Simulation summary

Within CCSD(T)//ωB97X-D3(BJ), the gas-phase ion-pair formation e⁻ + InCl3(NHMe2) → InCl2(NHMe2)⁺ + Cl⁻ + e⁻ (remark: not checked against measurements) is found to have a thermochemical threshold energy at 0 K of 7.32 eV.

Within RPBE//rev-vdW-DF2, the reaction Rh(CH2CHCH2)(CO)2* → Rh(CH2CHCH2)(CO)* + CO* on Si-terminated MnP-type RhSi(011) (axes b < a < c) precovered with 7.6 Cl per nm² (simulation cell of 1.58 nm² in the surface plane) (remark: the layer rearranges into a higher form than its reference, and a lower one may exist; the top lies below the separated reactants or products) is found to have an energy of the transition state relative to the gas-phase reactant of 1.96 eV.

Within HSE06 on r²SCAN geometries, a Zn atom (with a share of the trapped electrons; neighbours O at 1.98, 1.99 and 2.04 Å; nearest metal In at 2.57 Å; 1.54 Å from the defect) at an O vacancy (charge 0; the missing O was bonded to 2 In and 2 Zn; nearest metals Zn at 1.5 Å, In at 1.9 Å, In at 2.3 Å, Zn at 2.3 Å and Zn at 3.5 Å) in amorphous InGaZnO_x (In/Ga/Zn molar ratio 3/1/1) (remark: such values missed their lab check; a learned potential made the glass; it may ionize in a larger cell) is found to have a quadrupole coupling C_Q of ⁶⁷Zn of -11.2 MHz and a field-gradient asymmetry η of 0.67.

the elementary step Ru(acac)2(CO)₂* → Ru(acac)2(CO)* + CO* on Ru(101̄5) with 5.9 Al nm⁻² preadsorbed (1.69 nm² cell, acac: acetylacetonate) was studied in harmonic transition-state theory on r²SCAN+rVV10//rev-vdW-DF2 (remark: the same calculation in rev-vdW-DF2 missed its lab check on clean surfaces' barriers; may be too fast, as any rise to the separated fragments isn't counted), where its log10 of the forward rate constant in s⁻¹ (200 °C) equals 1.4, its log10 of the forward rate constant in s⁻¹ (300 °C) equals 3.5, its log10 of the forward rate constant in s⁻¹ (400 °C) equals 4.9 and its log10 of the reaction probability per collision from the gas (300 °C) equals 0.0.

Within ωB97M-V//ωB97X-D3(BJ), the gas-phase dissociative ionization e⁻ + Cu(acac)(C2Me2) → Cu(C2Me2)⁺ + acac + 2 e⁻ (C2Me2: 2-butyne, acac: acetylacetonato) (remark: not checked against measurements) is found to have a thermochemical threshold energy at 0 K of 10.13 eV.

Within r²SCAN+rVV10, rocksalt-structured AlN with 8.33% of its cation sites taken by Be and 8.33% by Ge (fully relaxed, single Al₄₀Be₄Ge₄N₄₈ SQS) is found to have a mean Bader charge of Al of 2.54 e, a mean Bader charge of Ge of 2.21 e, a mean Bader charge of Be of 1.75 e and a mean Bader charge of N of -2.45 e.

Within HSE06 hybrid DFT, the (N_O–Li_Zn) defect complex in zinc oxide (charge -1, spin 1/2, about C3v symmetry, nucleus: Li with 3 O at 1.92 Å and 1 N at 2.32 Å, part of the defect, 2.32 Å from the atom with the most spin) is found to have a principal ⁷Li hyperfine value (smallest in size) of 4.38 MHz, a principal ⁷Li hyperfine value (middle in size) of 4.38 MHz and a principal ⁷Li hyperfine value (largest in size) of 14.7 MHz.

The etch step (*N)2(*NH)SiF + HCl(g) → (*N)(*NH)SiClF + *NH (HCl breaking the Si-N back bond (to *N)) on NH₂/NH-terminated a-Si₃N₄ (4.3 NH₂ nm⁻², 4.3 NH nm⁻²) (attack on the 1.78 Å bond of the Si with pre-reaction bonds to F (1.61 Å) and N (1.70, 1.78, 1.82 Å), in a cell of 1.16 nm²) was studied in r²SCAN+rVV10 (remark: this method missed its lab check on barriers; a higher saddle may lie on the way; its edge-sharing tetrahedra may be unusually reactive; one patch of a glass that a learned potential made; one site of one small amorphous model; the saddle covers only part of the step; the surface is metastable, as it has a lower form), where its transition-state energy (relative to the separated reactants) equals 0.27 eV and its reverse barrier equals 1.16 eV.

Within r²SCAN with HSE06 band edges, interstitial Au in α-Ga2O3 (R-3c) (remark: a lower state may be missing; an unsure finite-size correction; a charge may not be stable; the guest may have taken a host atom's site; such peaks were too low in GaN) is found to have an emission peak if radiative (hole capture at charge +2) of 1.35 eV.

the gas-phase dissociative ionization e⁻ + NbMe5 → NbMe4 + CH3⁺ + 2 e⁻ was studied in CCSD(T)//ωB97X-D3(BJ) (remark: not checked against measurements), where its thermochemical threshold energy at 0 K equals 11.81 eV.

Co_Zr in rock salt zirconium nitride was studied in r2SCAN meta-GGA (remark: not checked against measurements), where its isotropic principal value of the elastic dipole (positive if it expands the crystal) equals -5.6 eV.

Within r2SCAN meta-GGA, an O atom (bonded to 1 Ga and 2 Zn; 3.18 Å from the defect) at an O vacancy holding one H (charge -1; as H on metal; the missing O was bonded to 5 Zn; nearest metals Zn at 2.0 Å, Zn at 2.0 Å, Zn at 2.2 Å, Zn at 2.4 Å and Zn at 2.5 Å) in amorphous gallium zinc oxide with an atomic Ga:Zn ratio of 1:5 (remark: not checked against measurements; a learned potential made the glass; it may ionize in a larger cell; metals trap two of the electrons, and in HSE06 such forms are almost never as stable as charge +1; without the cell's charged background, about 0.2 eV higher per unit of positive charge; with the core hole its sign may differ) is found to have an initial-state O 1s binding-energy shift (relative to its element's mean in the defect-free film) of -0.24 eV and an initial-state O 1s binding-energy shift (relative to the same atom without the defect) of 0.02 eV.

Within optB86b-vdW on r²SCAN geometries, Co_Si in palladium silicide (P6̄2m) (lowest-energy inequivalent site) (remark: not checked against measurements) is found to have a solution energy (against bulk Co and bulk Si) of 2.62 eV.

Within PBEsol ΔSCF on r²SCAN+rVV10 geometries, a Co atom (in C11H10Co2O5; bonded to 4 C, and to 4 Co of the surface) of the adsorbed product of the step CCTBA → CO* + C11H10Co2O5* (CCTBA dissociates at its Co-C bond) on Co(0001) (clean surface) (at a coverage of 1.19/nm²) (remark: its lab check passed, but had no case like this; its calibration, in a metal, may not carry over; the product may have lower forms; about the mean of a spin-split line; less sure for a transition metal in a compound) is found to have a core-level Co 2p3/2 binding energy (from the Fermi level, calibrated to one measured line) of 779.00 eV.

Within r2SCAN meta-GGA, Li_Nb in diniobium nitride (P3̄1m) (chemical potentials bounded by the elemental phases or spontaneous vacancy formation, competing compounds not considered) (remark: not checked against measurements) is found to have a solution energy (Nb-rich, Li from bulk Li) of 1.18 eV and a solution energy (N-rich, Li from bulk Li) of -0.39 eV.

Within r²SCAN molecular dynamics, a recoiling P atom in InP (F-43m) (bonded to 4 In, 144-atom cell at 0 K, kicked along [0.75 0.4 1], 54° from pointing at a bonded neighbour, on a line that passes 1.4 Å from the P atom 3.9 Å ahead, one trajectory after a recoil of 10.9 eV) (remark: may be off, as a trajectory didn't conserve energy well) is found to have a time of the highest potential energy of 102.1 fs, a distance of the struck atom from its site (at the highest potential energy) of 4.41 Å, a closest In-In approach in the cell of 2.62 Å, a closest In-P approach in the cell of 2.16 Å and a closest P-P approach in the cell of 1.91 Å.